Simulation summary

Measurements on unstrained Ni2GeO4 (cubic, Fd-3m) find an ordered moment of 2.2 μB (for Ni, 4.2 K). With SCAN, we obtain for spinel nickel germanate (ε_[110] = +3%, uniaxial) a largest atomic spin magnetic moment of 1.675 Bohr magnetons.
With B3PW91, we obtain for MgFeC2O6 (#148) a largest atomic spin magnetic moment of 3.692 Bohr magnetons.
With HSE06, we obtain for EuAgTeF (P4/nmm) (-3% uniaxial strain along [110]) a largest atomic spin magnetic moment of 6.721 Bohr magnetons.
With HSE06, we obtain for VW3O8 (Immm) (-1.2% uniaxial strain along [001]) a largest atomic spin magnetic moment of 1.819 Bohr magnetons.
Calculations on MgMn4S4Te (#119) with TASK yield a largest atomic spin magnetic moment of 4.565 Bohr magnetons.
As measured, LuVO3 (distorted perovskite, Pnma) at ambient pressure has an ordered moment of 1.18 μB (for V, 4.2 K, neutron diffraction). With r2SCAN, we obtain for LuVO3 perovskite (pressurized to 15 GPa) a largest atomic spin magnetic moment of 1.823 Bohr magnetons.
With PBEsol+SOC, we obtain for AgFeS2 (silver iron sulfide) (#194) a largest atomic spin magnetic moment of 0.899 Bohr magnetons and a largest orbital moment magnitude on any atom of 0.146 Bohr magnetons.
Experiment gives CsVCl3 (P63/mmc) an ordered moment of 1.97 μB (CsNiCl3 type, for V). Calculations on CsVCl3 (cesium vanadium trichloride) (#194) with PBEsol+U (remark: doubtful) yield a largest atomic spin magnetic moment of 2.678 Bohr magnetons.
With r2SCAN, we obtain for IrF4 (Fdd2) (at 5 GPa) a largest atomic spin magnetic moment of 0.694 Bohr magnetons.
Calculations on Ag2CoI4 (#111) (120° spin spiral) with rVV10 yield a largest atomic spin magnetic moment of 2.275 Bohr magnetons and a ΔE with respect to the parallel-spin start of -6.693 meV per Co atom.
With HSE06, we obtain for VPtSe4 (#12) (with the lattice vectors of MnPtSe4) a largest atomic spin magnetic moment of 1.812 Bohr magnetons.
Calculations on RbLiIrF6 (P312) with TASK yield a largest atomic spin magnetic moment of 0.751 Bohr magnetons.
With PBEsol+SOC, we obtain for Sr2HfMoO6 (#225) (with the lattice vectors of Ba2HfMoO6) a largest atomic spin magnetic moment of 1.334 Bohr magnetons and a largest orbital moment magnitude on any atom of 0.090 Bohr magnetons.
Calculations on BaSrLaRuO6 (#216) with OFR2 (remark: not the ground state) yield a largest atomic spin magnetic moment of 1.994 Bohr magnetons.
Calculations on BaMo2O4 (#141) with r2SCAN yield a largest atomic spin magnetic moment of 2.294 Bohr magnetons.
Calculations on Ba5V4NiO15 (#65) with r2SCAN yield a largest atomic spin magnetic moment of 1.700 Bohr magnetons.